Calculated properties

[DFT-HSE06] La3Cu3Bi4 [I-43d]: formation energy = -0.83 eV per atom
[r2SCAN+rVV10] CaFe2O4-type BaDy2O4: formation energy = -3.68 eV per atom
[r2SCAN+rVV10] ordered Hg0.5Cd0.5Te0.5S0.5 [R3m]: formation energy = -0.39 eV per atom
[DFT-r2SCAN] Mn3NiP2 [Pmc21]: formation energy = -0.61 eV per atom
[DFT-r2SCAN] Ni7SbAs2 [I4/mmm]: formation energy = -0.18 eV per atom
[DFT-r2SCAN] Ba3Lu2MoO9 [P-3m1]: formation energy = -3.21 eV per atom
[r2SCANh] La3In5O12 [Ia-3d]: formation energy = -2.53 eV per atom
[DFT-r2SCAN] HfTi2Sb [Cmcm]: formation energy = -0.47 eV per atom
[DFT-HSE06] MgBeTe2 [I-42d]: formation energy = -0.73 eV per atom
[DFT-r2SCAN] Fe5Co6Al [Immm]: formation energy = -0.28 eV per atom
[DFT-r2SCAN] TiMn [Pm-3m], no spin: formation energy = -0.02 eV per atom
[HSEsol] Zn3Cr3O8 [C2/m]: formation energy = -2.01 eV per atom
[r2SCANh] HgCd2S3 [Fdd2]: formation energy = -0.64 eV per atom
[DFT-r2SCAN] perovskite praseodymium scandium oxide: formation energy = -3.79 eV per atom
[DFT-r2SCAN] Nb3GaC [Cmcm]: formation energy = -0.58 eV per atom
[r2SCAN+rVV10] Y3BCl3 [I4132]: formation energy = -1.83 eV per atom
[DFT-r2SCAN] CaPr2BeO5 [Pna21]: formation energy = -3.37 eV per atom
[r2SCAN+U] SmCrO3 [Pnma]: formation energy = -3.20 eV per atom
[r2SCAN+rVV10] LiTiO2 [I41/amd]: formation energy = -2.92 eV per atom
[DFT-r2SCAN] ordered Mg0.5Zn0.5Al [Cmcm]: formation energy = -0.03 eV per atom
[r2SCAN+U] 12R-Ba4CeMn3O12: formation energy = -2.81 eV per atom
[r2SCAN+rVV10] Sr4Ta2O9 [P-3c1]: formation energy = -3.28 eV per atom
[DFT-r2SCAN] NaInSn2 [P212121]: formation energy = -0.21 eV per atom
[r2SCAN+rVV10] Ag6OsCl12 [R-3]: formation energy = -0.67 eV per atom